First-principles data

According to r²SCAN+rVV10, an isolated W adatom on a pseudomorphic Ru monolayer on Mo(110) (remark: this method missed its lab check on metal adatoms; the added element's arrangement is assumed; one such structure, met by chance) has an E_ads (free-atom reference) after it has entered or rearranged the surface of -6.968 eV.
According to ωB97M-V/SMD//B3LYP-D4, the cleavage of the Zr–O bond by aqueous HF2⁻ in the Zr(OH)3-OZr(OH)3 cluster model of ZrO2 (extra explicit waters: 6, etchant: 1 M, path: new group binds to the metal first) (remark: this method missed its lab check; the change with temperature is unreliable; the metal has fewer neighbors than in many solids, so may react far more easily than its film; the metal may hold too few waters; ωB97M-V's barriers on metals are below measured ones; forms with a further bridge, which can be much lower, were left out) has a Gibbs energy of activation at 80 °C taken as the largest increase from the reactants or any preceding minimum of 61.2 kJ/mol and a log₁₀(k_TST/s⁻¹) per bond (80 °C, [etchant] = 1 M) of 3.8.
According to RPBE on rescaled r²SCAN geometries, a freestanding 1.11 nm thick membrane with (001) surface orientation, made of NiSi (nickel monosilicide) (space group Pnma, No. 62) (16-atomic-layer slab, Si-terminated on both sides, unrelaxed spacing of 0.59 Å to the subsurface Ni layer, ordered O adlayer of 5.9 atoms/nm² on the top surface) (remark: this method missed its lab check on elements' work functions) has an average work function of the top and bottom surfaces of 4.86 eV.
At the r2SCAN meta-GGA level, TaAl3 (tantalum trialuminide) (space group I4/mmm, No. 139) (D0_22, uniaxial-stress compression along [100], lateral stresses relaxed to zero) shows an ε_trans (⊥ load, ⊥ [010]) at ε_axial = −0.8% of 0.1 %, an ε_trans (⊥ load, ⊥ [010]) at ε_axial = −2% of 0.3 %, an ε_trans (⊥ load, ⊥ [010]) at ε_axial = −4% of 0.7 %, an ε_trans (⊥ load, ⊥ [010]) at ε_axial = −6% of 1.1 %, an ε_trans (⊥ load, ⊥ [010]) at ε_axial = −8% of 1.6 % and an ε_trans (⊥ load, ⊥ [010]) at ε_axial = −10% of 2.2 %.
According to rev-vdW-DF2, Cu(P(CH3)3)(acac) adsorbed on Al-terminated θ-CuAl2(001) precovered with 10.9 Al per nm² (1.83 nm² cell, acac: acetylacetonate) (remark: the surface itself rearranges; an adsorbed state may be short-lived; it may split as it lands) has a Bader net charge Q_ads of -2.20 e, a work function shift upon adsorption of -0.76 eV and a highest harmonic wavenumber of the adsorbate of 3046 cm⁻¹.
According to r²SCAN+rVV10 on rev-vdW-DF2 geometries, an ordered monolayer of the phosphonic acid C12H27O3P (R-PO(OH)2 → RPO3H* + H*, R = dodecyl, H* on a surface anion) on pristine (110) surface of rutile GeO2 (remark: not checked against measurements; sensitive to the slab's thickness; a small difference, which magnifies errors) has a reaction energy per additional molecule as coverage goes from 2.80 to 3.74 nm⁻² (negative if favourable) of -2.5 eV.
According to r2SCAN meta-GGA, the 84 O atoms in Ga-Zn-O in the amorphous phase (Ga:Zn at. ratio 1:2) (melt-quench model no. 3, without defects) (remark: not checked against measurements; a learned potential made the glass) has an average initial-state O 1s binding energy shift of the 14 atoms bonded to 2 Ga and 1 Zn, relative to the average over all O atoms of 0.11 eV, an average initial-state O 1s binding energy shift of the 6 atoms bonded to 2 Ga and 2 Zn, relative to the average over all O atoms of 0.35 eV, a mean O 1s core-level binding-energy shift in the initial-state approximation for the 3 sites bonded to 3 Ga, with respect to the mean of all O sites of 0.55 eV, an average initial-state O 1s binding energy shift of the 17 atoms bonded to 1 Ga and 2 Zn, relative to the average over all O atoms of -0.38 eV, an average initial-state O 1s binding energy shift of the 31 atoms bonded to 1 Ga and 3 Zn, relative to the average over all O atoms of 0.14 eV and a mean O 1s core-level binding-energy shift in the initial-state approximation for the 3 sites bonded to 3 Zn, with respect to the mean of all O sites of -0.72 eV.
According to r²SCAN+rVV10, the reaction Zn(CH3)2(g) → ZnCH3* + CH3* (dissociative adsorption; ZnCH3 goes to the Sb atom and CH3 to the Al atom) at two bonded surface atoms (bare Al and bare Sb) on clean AlSb(110) (1.61 nm² cell) (remark: this method missed its lab check on barriers; no saddle was found; the barrier from the intact adsorbed state is unknown) has an E_act, measured from the start of the reaction coordinate of 0.00 eV.
At the GGA-PBEsol level, Pd diffusion along the coincidence interface between Cu (111) and the (0001) face of β-Si3N4 (9:1 surface unit cells, twist angle 0°, in-plane strain in Si3N4 of -0.3% and -0.3%) (remark: the same calculation in r2SCAN missed its lab check; an idealized interface) shows an energy of substitutional Pd relative to the lowest-energy Pd configuration there of 0.00 eV, a relative energy of the substitutional Pd–vacancy pair on Cu sites, referenced to the most stable Pd state there of 0.82 eV and a Pd interstitial(cy) energy relative to the Pd ground-state configuration there of 0.39 eV.
According to HSE06 on r²SCAN geometries, an O atom (bonded to 3 In; 3.11 Å from the defect) at an O vacancy holding one H (charge -1; as H on metal; the missing O was bonded to 4 In; nearest metals In at 2.0 Å, In at 2.0 Å, In at 2.5 Å, In at 2.5 Å and Zn at 3.4 Å) in non-crystalline In–Ga–Zn oxide with [In]:[Ga]:[Zn] = 10:1:1 (remark: such values missed their lab check; a learned potential made the glass; it may ionize in a larger cell; metals trap two of the electrons, and in HSE06 such forms are almost never as stable as charge +1) has an oxygen-17 quadrupolar coupling C_Q of 4.16 MHz.
At the LAK on r²SCAN geometries level, the metal atom (of those within 4 Å) whose 1s level changes most at interstitial H (charge +1) in In-Zn-O in the amorphous phase (In:Zn at. ratio 1:2) (remark: such values missed their lab check; a learned potential made the glass; some sites aren't minima in HSE06; some sites include a lasting rearrangement of the glass) shows a ⁶⁷Zn nuclear quadrupole coupling constant C_Q (mean absolute value, 21 sites with Zn in that position) of 23.6 MHz, a ⁶⁷Zn C_Q magnitude (min of 21 Zn sites) of 8.7 MHz, a max abs(C_Q) of ⁶⁷Zn over 21 sites where the atom is Zn of 52.6 MHz, a variability (1 SD) in the magnitude of the ⁶⁷Zn QCC (C_Q) across 21 Zn-occupied sites of 10.0 MHz, a size of the quadrupole coupling C_Q of ⁶⁷Zn, mean over the 17 sites where it's bonded to 4 O of 22.2 MHz and a size of the quadrupole coupling C_Q of ⁶⁷Zn, mean over the 3 sites where it's bonded to 5 O of 22.3 MHz.
At the rev-vdW-DF2 level, the elementary reaction Si2H6* → SiH3SiH2* + H* on the Si-terminated (111) surface of C54-phase TiSi2 at a preadsorbed I coverage of 5.9 nm⁻² (1.36 nm² surface supercell) (remark: this method missed its lab check on clean surfaces' barriers; the surface itself rearranges; the layer rearranges into a higher form than its reference, and a lower one may exist; the layer has a lower arrangement that the search missed) shows a reverse activation energy relative to the separately adsorbed products of 0.84 eV.
According to PBEsol ΔSCF on r²SCAN+rVV10 geometries, a C atom (in a molecule with no bond to the surface; bonded to 3 H and Si; one of 3 alike) of intact adsorbed SiMe3(NMe2) on amorphous Si3N4 surface with 4.3 NH2 and 4.3 NH groups per nm² (adsorption density 0.86 nm⁻²) (remark: its lab check passed, but had no case like this; one small patch, and a learned potential made the glass; the surface is metastable, as it has a lower form) has a C 1s core-level binding energy (CLBE, from the surface's pre-adsorption vacuum level, aligned to one measured peak) of 288.92 eV.
At the PBEsol at r²SCAN's lattice level, a vacancy–F defect pair (Vac_Si–F_i) in 4H-carborundum (4H polytype, charge -2, Cs symmetry, local vibrational mode: the only one, mainly a stretch of C-F) (remark: may lie within the host's longitudinal optical band) shows a vibrational frequency in the harmonic approximation of 953 cm⁻¹.
At the rev-vdW-DF2 level, an ordered monolayer of the thiol C12H26S (R-SH → RS* + ½ H2, R = dodecyl) on bare (110) surface of RuAl (3.19 molecules/nm², 2 per cell) (remark: this kind of calculation missed its lab check; r2SCAN+rVV10's magnetism here may be an artefact; such changes were mostly too negative) shows an overlayer-induced change in work function ΔW of -1.17 eV.
According to r2SCAN meta-GGA, Cl on Te's site next to P on Te's site in ZnTe (space group F-43m) (charge 0, Cs symmetry, local vibrational mode: the 4th highest of 9, mostly of atoms other than the defect's P and Cl) (remark: may lie within the host's longitudinal optical band) has a vibrational frequency in the harmonic approximation of 214 cm⁻¹.
According to r²SCAN + SOC + Boltzmann transport with a constant relaxation time, LuPdGe (space group Imm2) (r2SCAN structure, axes a < c < b) (remark: the same calculation in r2SCAN missed its lab check on Hall coefficients for a constant mean free path; so anisotropic that a polycrystal's value can lie far from the mean) has an ordinary RH at 295 K (H ∥ a, low-field limit, negative if electron-like) of 4.79 ×10⁻¹⁰ m³/C, a normal Hall coefficient at 295 K (low field along b, negative for n-type conduction) of 13.7 ×10⁻¹⁰ m³/C, an ordinary weak-field Hall coefficient at 295 K with the field along the c axis (negative for electron-like carriers) of 8.15 ×10⁻¹⁰ m³/C and a direction-averaged initial slope dρ_H/dB of the ordinary Hall resistivity at 295 K (negative if electron-like) of 8.87 ×10⁻¹⁰ m³/C.
According to spin-polarized r²SCAN+rVV10 on geometries relaxed without spin, (001)-oriented polar orthorhombic Hf0.5Zr0.5O2 (space group Pca2_1) between short-circuited oxygen-terminated IrO2(100) electrodes (8 cation planes thick, ordered alloy, rutile IrO2 strained to fit the film, abrupt single-domain model, polarization counted from cubic fluorite, with 1 O added for each outermost cation at its top interface, polarized away from the top interface) (remark: the same calculation in HSE06 missed its lab check; the film became distorted at an interface) has an electron injection barrier at the electrode from which the polarization points away of 3.87 eV, an electron barrier height for polarization directed toward the interface of 1.83 eV, a hole Schottky barrier height with polarization pointing away from the interface of 0.75 eV and a φBp at the interface where P points from the film into the electrode of 2.80 eV.
At the r²SCAN+rVV10 level, the reaction La-O + HBr → La-Br + H-O of one molecule with one La-O bond in non-crystalline La2Si2O7 (reacting bond 2.64 Å, picked for a low product, attacked La CN(O) = 9, leaving O CN(La) = 3, angles to the bond 95°/138°, in the product) (remark: a learned potential made the glass; other bonds change too; the molecule falls apart with no barrier; the attacked bond doesn't fully break) shows a Bader effective charge of the La being attacked of 2.23 e, a Bader charge on the leaving O atom of -1.33 e, a Bader charge on the Br atom of the molecule of -0.70 e and a transferred-H Bader charge of 0.62 e.
At the r²SCAN+rVV10 level, the etch step Cl2(g) → Cl (on 1 Hf and 1 O) + Cl (on 2 Hf), with the surface's Hf-O formed, and Hf-O parted (Cl2 breaking its Cl-Cl bond) on clean monoclinic HfO2(001) surface (surface unit cell of 1.06 nm²) (remark: the saddle covers only a later part of the step; the saddle may be that of another motion; the surface is metastable, as it has a lower form) shows a Cl-Cl interatomic distance at the saddle point, a bond the reaction breaks of 3.21 Å and an ω_imag at the TS, lower bound on its absolute value of 71 cm⁻¹.
At the HSE06 on r²SCAN geometries level, an O atom (bonded to 3 In and 1 Zn; 3.87 Å from the defect) at interstitial H (charge -1; as H on metal; nearest metals In at 1.8 Å, In at 2.1 Å, Zn at 3.0 Å, In at 3.1 Å and In at 3.4 Å) in non-crystalline In–Ga–Zn oxide with [In]:[Ga]:[Zn] = 4:1:1 (remark: such values missed their lab check; a learned potential made the glass; usually not the lowest form at this charge) shows an oxygen-17 quadrupolar coupling C_Q of 2.69 MHz.
According to rev-vdW-DF2//r²SCAN+rVV10, the reaction O-H* + InCp → O-In* + CpH (first ligand exchange) on hydroxylated wurtzite ZnO(0001) with 5.6 bridging OH/nm² (surface cell area 1.08 nm²) (remark: not checked against measurements; the polar slab has an unscreened field) has an energy change on going from the separated reactants to the separated products of -0.04 eV, a reaction energy excluding product desorption (separated reactants to adsorbed products) of -0.39 eV and a product desorption energy of 0.36 eV.
According to r²SCAN+rVV10, the etch step (*Si)SiBr3 + Br(g) → *Si• + SiBr4(g) (Br• breaking the last Si-Si back bond; once the site has reacted with 2 HBr) on Si(100)-(2×1) passivated with one H per dimer atom (two per dimer) (surface unit cell of 1.18 nm²) (remark: not checked against measurements; without the halogen atom's spin-orbit coupling) has an adsorption energy E_ads prior to reaction, with negative values for exothermic adsorption of -0.44 eV and an energy change of reaction, separated reactants to products after desorption of -1.65 eV.
According to GGA-PBEsol, the band of the torsion of OH bonded to Al (one mode per cell) at the reacting site after the step O-H* + SiMe3(NMe2) → O-SiMe3* + HNMe2 on saturated AlN(10-10) with one Al–OH bond per topmost Al and one N–H bond per topmost N (0.9 nm² supercell) (remark: not checked against measurements; the product may have lower forms; less sure, as it couples to atoms that were held; rough, from few k-points) has an absolute IR intensity A per cell (E ∥ surface, both directions summed) of 76 km/mol.
At the HISS level, substitutional Re on the Al site in corundum (aluminum(III) oxide) (total magnetic moment 1 μB for q = -3 and 0 μB for q = -4) (remark: one charge is never the lowest (negative U); an unsure charge correction; this method missed its lab check) shows a (3−/4−) charge transition level above the VBM of 7.66 eV and a (3−/4−) charge transition level below the CBM of 1.78 eV.
According to r2SCAN meta-GGA, an O atom (bonded to 3 In; 1.70 Å from the defect) at interstitial H (charge -1; as a hydroxyl; nearest metals In at 2.6 Å, In at 2.6 Å, In at 3.0 Å, In at 3.0 Å and Ga at 3.2 Å) in In-Ga-O in the amorphous phase (In:Ga at. ratio 3:1) (remark: such values missed their lab check; a learned potential made the glass; it may ionize in a larger cell; metals trap two of the electrons, and in HSE06 such forms are almost never as stable as charge +1; includes a lasting rearrangement of the glass) has an oxygen-17 quadrupolar coupling C_Q of 3.39 MHz and a quadrupolar asymmetry parameter ηQ of 0.77.
At the r²SCAN+rVV10 on rev-vdW-DF2 geometries level, an ordered monolayer of the alcohol C12H26O (R-OH → RO* + ½ H2, R = dodecyl) on bare Co(0001) substrate (remark: this kind of calculation missed its lab check) shows an energetically most favorable coverage on a per-molecule basis (out of 3.81, 4.76 and 5.44) of 4.76 molecules/nm².
According to DD-r²SCAN, a S–Li defect pair (S_O–Li_i) in α-quartz silicon(IV) oxide (space group P3_221, No. 154) (total magnetic moment 0 μB for q = +1 and 1 μB for q = 0) (remark: one charge is never the lowest (negative U); the pair isn't bound at some charges) has a (+/0) charge transition level above the VBM of 8.54 eV and a (+/0) charge transition level below the CBM of 2.04 eV.
According to r²SCAN-D4/SMD//B3LYP-D4, Si–Ge oxidation by HO2⁻(aq) in SiGe modeled as the Si(GeH3)(SiH3)(OH)-GeH3 cluster (extra explicit H2O: 3, etchant: 1 mol/L, reaction type: multistep oxidation) (remark: this method missed its lab check; the change with temperature is unreliable; ωB97M-V's barriers for Ge and SiGe are far above those from measured etch rates) has a log₁₀(k_TST/s⁻¹) per bond (80 °C, [etchant] = 1 M) of 7.1.
According to HSE06 (partly with r²SCAN force constants) + T-matrix and Boltzmann transport, substitutional Sn on the As site in InAs (indium monoarsenide) (within the relaxation time approximation at 300 K, 1 × 10^20 defects per cm^3, each with charge +1 and 2 unpaired electrons, no scattering by free carriers) (remark: the same calculation in r2SCAN missed its lab check on dopants that give free carriers; the defect's scattering is probably a little low; leaves out scattering by the defect's spin or reorientation; rough, as its electronic state depends on the k-points) has a 50% accumulation frequency of the lattice thermal conductivity of 0.82 THz and a phonon mean free path at 50% cumulative thermal conductivity of 460 nm.
According to rev-vdW-DF2, the elementary step Hf(NH3)Cl4* → HfCl4* + NH3* on HfN(100) with mixed Hf/N termination (remark: this method puts whole depositions too far uphill) has a ΔEr (each adsorbed species calculated separately) of 0.10 eV.
At the binary-encounter-Bethe (BEB) theory on Hartree-Fock orbitals with an ωB97M-V threshold level, gaseous PtOCl (name: chlorooxoplatinum) (remark: not checked against measurements; its ionization threshold is unsure; Hartree-Fock's electronic state differs from DFT's, so it's rougher; a ground state's spin is unsure; spin-contaminated) shows a 12 eV total electron ionisation (EI) cross-section of 0.116 Å² and a 15 eV total electron ionisation (EI) cross-section of 0.896 Å².